DFT results

crystal  symmetry  system  theory  remark  result
Cu2InGaO4  P-3m1  -  r²SCAN  -  calculated least direct gap 1.48 eV
Zr3NbC4  R-3m  He in an interstitial position  r²SCAN  -  binding energy of one added He atom -4.33 eV; volume that one added He atom takes up 4.9 Å³; change of the cell's net moment with one He atom added 0.00 μB
SmCoGe2(131) slab  Cmcm  -  r²SCAN  on (131), nearest to Co  barrier to splitting adsorbed NH3 in r2SCAN 0.85 eV; energy of NH3's fragments side by side in r2SCAN -1.24 eV; transition-state energy for splitting NH3 in r2SCAN -0.148 eV
Li2IrSi3  P6_3/mmc  -  r²SCAN  -  magnetic moment 0.00 μB per atom